Calculated properties

At the HSE06 ΔSCF on r2SCAN+rVV10 geometries level, a surface Si atom (bonded to 3 Si, and to Hf of the adsorbate; 0.2 Å below the adsorbate-free surface's top heavy atom; one of 2 alike) beside intact adsorbed HfI4 on bare Si(100) slab with p(2×2) dimer buckling (areal coverage of 0.85 per square nanometer) (remark: its lab check passed, but had no case like this) shows a Si 2p3/2 core-level binding energy (CLBE, from the surface's pre-adsorption vacuum level, aligned to one measured peak) of 103.53 eV and a ΔBE(Si 2p3/2) vs. the substrate peak of -0.76 eV.

According to PBEsol ΔSCF on r2SCAN+rVV10 geometries, a surface Si atom (bonded to 2 O and C, and to O of the adsorbate; 1.8 Å below the adsorbate-free surface's top heavy atom) beside reacted acetic acid (turned into C3H7O2 (with CH3 from the slab, on Si)) on a-SiO2 (4.1 Si-CH3/nm²) (areal coverage of 0.69 per square nanometer) (remark: its lab check passed, but had no case like this; one small patch, and a learned potential made the glass; other products may be lower) has a Si 2p3/2 core-level binding energy (CLBE, from the surface's pre-adsorption vacuum level, aligned to one measured peak) of 106.89 eV and a ΔBE(Si 2p3/2) vs. the substrate peak of -0.94 eV.